Calculated properties

Crystal; Symmetry; System; Functional; Remark; Result; experiment
ordered GaSb₀.₂₅As₀.₇₅; P4̄3m; using the In₄SbAs₃ cell parameters; GFN1-xTB (tight binding); -; frequency of the lowest Γ-point optical mode (negative values denote imaginary frequencies) 63.16 1/cm; -
Tl₂AuCuO₂; C2/m; -; PBE+U+D4; doubtful: it relaxed to a cell whose proportions differ from the given one's by over 8%; electron effective mass m* 0.32 m_0; -
Cd₂ZnCl₆; P3̄m1; +4.5% strain applied along the [112̄0] axis; r2SCAN+D3(BJ); -; electron effective mass m* 0.38 m_0; -
zinc-blende gallium phosphide; F4̄3m; (001) biaxial strain, ε = -3%; revPBE; -; computed E_g^dir 1.851 eV; unstrained GaP (F-43m): smallest direct gap 2.74 eV (approximate)